Simulation summary

crystal	system	functional	remark	¹⁷O quadrupole coupling constant (C_Q) [MHz]
amorphous InGaZnO4 of low density (5.53 g/cm³)	O atom (bonded to 1 In, 1 Ga and 2 Zn; 3.22 Å from the defect) at interstitial H (charge +1; as a hydroxyl; nearest metals Ga at 2.3 Å, In at 2.8 Å, In at 2.9 Å, In at 3.2 Å and In at 3.3 Å)	HSE06 on r2SCAN geometries	such values missed their lab check; a learned potential made the glass	1.80